Simulation summary

crystal & system & theory & remark & reaction energy with each species adsorbed separately [eV] \\
\hline
the reaction CH3C(CH2)(O)C(CH)CH2* + O* → CH3C(CH)(O)C(CH)CH2* + OH* on Ru(10-11) & - & r²SCAN+rVV10//rev-vdW-DF2 & not checked against measurements & 0.56 \\
reaction MoO2(CH3C(O)CC(CH3)O)(acac)* → MoO2(acac)* + CH3C(O)CC(CH3)O* on Mo(110) & acac: acetylacetonate & rev-vdW-DF2 & this method puts whole depositions too far uphill; close to its periodic image, so may depend on the cell's size & -0.93 \\